Computed values

Compound; Case; Functional; Remark; Smallest-magnitude principal value of the ⁸⁹Y hyperfine tensor [MHz]; ⁸⁹Y principal hyperfine coupling constant (intermediate in magnitude) [MHz]; Largest-magnitude principal value of the ⁸⁹Y hyperfine tensor [MHz]
cubic yttria; Zr–Al defect pair (Zr_Y–Al_Y), charge 0, spin 1/2, on the Y site with 6 O at a mean 2.28 Å and the Y site with 6 O at a mean 2.28 Å, about C1 symmetry, nucleus: Y with 6 O at 2.24 to 2.42 Å, with the most spin; hybrid DFT (HSE06); "hardly checked against measurements for such a metal; the orbital term is left out, and may be large; the isotropic part lacks core polarization"; -45.0; -46.5; -58.7